DFT results

formula; symmetry; system; functional; remark; result; observed
Ti₅WO₁₃; P2₁/c; -; hybrid DFT (HSE06); -; "theoretical band gap including spin-orbit coupling 3.65 eV; crystal density 5.19 g cm⁻³; ΔE vs. competing phases 44 meV per atom"; -
calcium metagermanate; R3̄; -; hybrid DFT (HSE06); -; theoretical bandgap energy 5.74 eV; -
Ge₂SiAs; R3̄m; -; r2SCAN+D4; -; heat of formation 0.00 eV per atom; -
Ba₂PdCu; P6₃/mmc; spin-orbit: if heavy; DFT (r2SCAN); -; "ρ_ph(300 K) along the best-conducting direction (r2SCAN, SOC-corrected where applicable) 28.54 μΩ-cm; r2SCAN electrical resistivity anisotropy ratio (max/min, including any SOC correction) 1.22; phonon-limited resistivity at 77 K from the Ziman formula (r2SCAN, including any spin-orbit correction) 6.72 μΩ-cm; phonon-limited TCR at room temperature (r2SCAN, including any SOC correction) 0.341 % per K; electron Drude lifetime τ_D at room temperature from r2SCAN, with spin–orbit correction if any 14.0 fs; ħω_p (r²SCAN) 3.39 eV"; -
Na₂BiNbO₆; P2₁/c; -; G0W0 from r2SCAN (with r2SCAN's spin-orbit coupling added); -; "theoretical minimum direct band gap (G0W0+SOC) 2.91 eV; theoretical offset of the smallest direct gap above the band gap in G0W0 with SOC 0.00 eV"; -
Co₃Mn₅O₁₆; Cm; -; r2SCAN+U; -; magnetic moment per atom 0.08 μ_B/atom; -
dibarium trisilicate; P2₁; (101) face; DFT (r2SCAN); -; γ_surf 0.99 J/m^2; -
BaCo₂Al₉; P6/mmm; (202̄1) face, no spin; DFT (r2SCAN); -; γ_surf 1.37 J/m^2; -
SrCu4O8; P4/m; temperature: 300; Boltzmann equation in PET-MAD, on a structure that the potential relaxed and DFT didn't; -; "mean phonon thermal conductivity κ_ph at room temperature from the Peierls-Boltzmann equation with a learned interatomic potential 4.44 W/m-K; κ_L along the highest-κ_L direction (BTE, MLIP, 300 K) 12.09 W/m-K; lowest principal lattice thermal conductivity (LTC) at room temperature from a phonon BTE calculation with a machine learning potential (MLP) 0.61 W/m-K; lattice thermal conductivity anisotropy ratio κ_max/κ_min at room temperature (BTE, machine-learned potential) 19.70; isotopically pure mean κ_L at room temperature (MLIP, BTE) 4.52 W/m-K; mean relative phonon linewidth at room temperature (BTE, machine-learning potential) 5.70 %"; -
HfNiGe; F-43m; -; G0W0 from r2SCAN, with spin-orbit coupling where it matters, averaged at 300 K, over all directions; -; average electron effective mass (G0W0) 0.93 m_0; -
Co₂Be₉Al; P4̄m2; -; DFT (r2SCAN); -; "shear modulus of elasticity 154 GPa; elastic modulus (E) 348 GPa"; -
LiPtGa; P3̄m1; (0001) face; DFT (PBEsol); -; work function φ 3.64 eV; -
Mg₂ZnF₆; P4₂/mnm; -; DFT (r2SCAN); -; volume 11.1 Å³/atom; -
YBeSi; P-6m2; -; DFT (r2SCAN); -; magnetic moment per atom 0.00 μ_B/atom; -
WS2; P31m; -; DD-RSH-CAM with spin-orbit coupling; -; theoretical bandgap energy 0.73 eV; WS2 (P63/mmc): band gap 1.35 eV (indirect)
NdNOF₄; P2₁/m; -; r2SCANh; 4f levels left out; theoretical E_g^dir 4.40 eV; -
Ta₄OsSb₄; I4/m; -; r2SCAN+rVV10; -; heat of formation -0.13 eV per atom; -
silicon ditelluride; Fdd2; -; hybrid DFT (HSE06); -; heat of formation -0.12 eV per atom; -
La₄O₃N; Pm3̄m; -; r2SCAN, for the best-conducting or the mean polarisation; -; lowest plasmon energy (best-conducting or mean polarization) 2.56 eV; -
ScZr₂N₂; Immm; -; DFT (r2SCAN); -; "crystal density 5.84 g cm⁻³; ΔE vs. competing phases 106 meV per atom; E_coh per atom 6.59 eV per atom; density of states at the Fermi level 0.57 per eV per atom"; -
Cr₄Ga; R3̄m; temperature: 300; DFT (r2SCAN); -; "r2SCAN BTE 4ph share of heat-carrying phonon scattering at room temperature 6.0 %; phonon mean free path at 50% cumulative lattice thermal conductivity at room temperature (BTE, r2SCAN) 42.2 nm"; -
TiV₃O₈; P1; -; r2SCAN+U; -; magnetic moment per atom 0.25 μ_B/atom; -
LiAl(N₃)N; Pmn2₁; -; hybrid DFT (HSE06); -; theoretical bandgap energy 4.03 eV; -
CaTa2O4; Pbcm; -; DFT (r2SCAN); -; heat of formation -2.88 eV per atom; -
NaV₂Te₄; C2/m; -; DFT (PBEsol); -; "crystal density 6.10 g cm⁻³; ΔE vs. competing phases 2 meV per atom; density of states at the Fermi level 0.55 per eV per atom"; -
Zn₂(BF₄)As; C2; -; r2SCAN+rVV10; -; volume 16.1 Å³/atom; -
HfTi₅N₆; C2/m; -; DFT (r2SCAN); -; lowest principal value of ρ_e-ph at room temperature from the r2SCAN functional 22.16 μΩ-cm; -
Ti₃C₂Se; P3̄m1; -; DFT (r2SCAN); -; magnetic moment per atom 0.00 μ_B/atom; -
ordered Ga₀.₅Al₁.₅Te₃; Pm; -; DFT (r2SCAN); -; "shear modulus of elasticity 17 GPa; elastic modulus (E) 41 GPa"; -
Zn₃MoO₆; R3; -; DFT (r2SCAN); -; magnetic moment per atom 0.00 μ_B/atom; -
Bi₂Sn₃Te₆; C2/m; -; hybrid DFT (HSE06); -; theoretical bandgap energy 0.34 eV; -
rock-salt TlBr; Fm-3m; -; an independent-particle absorption spectrum (r2SCAN, shifted to HSE06's gap); -; "theoretical absorption onset relative to the band gap 0.04 eV; birefringence at a wavelength of 589 nm 0.000; 589 nm refractive index 2.28"; TlBr (Pm-3m): refractive index 2.3 (at 750 nm)